Calculated properties

r2SCAN run on BaPd2Ge2 (space group No. 139) finished: mean atomic volume = 22.3 Å³/atom
PBE run on YRhAs (space group P-62m) finished: mean atomic volume = 18.6 Å³/atom
PBE run on CrRu2Ir5 (space group No. 65) finished: mean atomic volume = 14.0 Å³/atom
r²SCAN+rVV10 run on ordered Ba0.5Sr0.5Al4Te7 (space group No. 6) finished: mean atomic volume = 33.6 Å³/atom
PBE+U run on Ni2MnF6 (space group No. 136) finished: mean atomic volume = 12.5 Å³/atom
PBE0 run on SrThF6 (space group No. 174) finished: mean atomic volume = 16.5 Å³/atom
r²SCAN+U run on inverse spinel CuFe2O4 (space group No. 74) finished: mean atomic volume = 10.6 Å³/atom
PBE run on RbAgSe (space group No. 194) finished: mean atomic volume = 31.0 Å³/atom